First-principles data

wurtzite GaN doped with 33.3% Gd on the cation sites, (0001) film at -3% biaxial strain, one quasi-random Ga32Gd16N48 cell; DFT (LDA) (remark: not checked against measurements); thickness-mode electromechanical coupling coefficient kt² 1.5 %